First-principles data

Crystal; System; Theory; Remark; Result
an antiparallel bilayer of Sb2Te3 midway between AbCaB CbAcB and AbCaB AcBaC stacking; sites lettered from the bottom, anions in capitals; optB86b-vdW; "not checked against measurements; sensitive to the choice of valence shells"; "energy relative to AbCaB CbAcB stacking 35.82 meV per unit cell; interlayer spacing d (between the facing atomic planes) 3.064 Å"
antiparallel bilayer of Bi2Te3 in AbCaB BaCbA stacking; stacking sequence read from the bottom up, capital letters denote anions; HSE06-D3(BJ) on r²SCAN+rVV10 geometries; "not checked against measurements; sensitive to the layer spacing, which this method didn't relax"; energy relative to AbCaB CbAcB stacking 238.86 meV per unit cell